Simulation summary

compound, symmetry, method, orientationally averaged effective hole mass (harmonic average) [m_e], G_Hill [GPa], VRH-averaged elastic modulus E [GPa], elastic stiffness c11 [GPa], elastic stiffness c12 [GPa]
MgCd2ZnTe4, No. 160, GGA-PBEsol, 0.213, 14.79, 39.64, 63.76, 30.32